interstitial H in amorphous In-Ga oxide (In:Ga = 1:2), 180-atom sample no. 7 by r2SCAN + transition-state theory (remark: a learned potential made the glass; the activation energy is too high, to judge by measurements) => log10 diffusion coefficient (cm²/s) of the defect with charge +1 at T = 100 °C -19.7, log10 diffusion coefficient (cm²/s) of the defect with charge +1 at T = 200 °C -16.0, log10 diffusion coefficient (cm²/s) of the defect with charge +1 at T = 300 °C -13.5, log10 diffusion coefficient (cm²/s) of the defect with charge +1 at T = 400 °C -11.8
interstitial H in amorphous In-Ge oxide (In:Ge = 5:1), 155-atom sample no. 4 by r2SCAN + transition-state theory (remark: a learned potential made the glass; the activation energy is too high, to judge by measurements on In-Ga-Zn oxides) => log10 diffusion coefficient (cm²/s) of the defect with charge +1 at T = 100 °C -17.6, log10 diffusion coefficient (cm²/s) of the defect with charge +1 at T = 200 °C -14.3, log10 diffusion coefficient (cm²/s) of the defect with charge +1 at T = 300 °C -12.2, log10 diffusion coefficient (cm²/s) of the defect with charge +1 at T = 400 °C -10.8
H interstitial in amorphous In-Sn-Zn-O (In:Sn:Zn = 4:1:1), mean over samples by r2SCAN + transition-state theory (remark: a learned potential made the glass; the activation energy is too high, to judge by measurements on In-Ga-Zn oxides) => log10 of the effective defect diffusivity in cm²/s at 100 °C, Fermi level at the conduction band minimum, including trapping at charge -1 -16.9, log10 of the effective defect diffusivity in cm²/s at 200 °C, Fermi level at the conduction band minimum, including trapping at charge -1 -13.6, log10 of the effective defect diffusivity in cm²/s at 300 °C, Fermi level at the conduction band minimum, including trapping at charge -1 -11.5, log10 of the effective defect diffusivity in cm²/s at 400 °C, Fermi level at the conduction band minimum, including trapping at charge -1 -10.0
H interstitial in amorphous In-Ga-Zn-O (In:Ga:Zn = 1:1:2), 162-atom sample no. 4 by HSE06 + transition-state theory with r2SCAN prefactors (remark: a learned potential made the glass; the activation energy is too high, to judge by measurements) => log10 of the effective defect diffusivity in cm²/s at 400 °C, Fermi level at the conduction band minimum, including trapping at charge -1 -12.2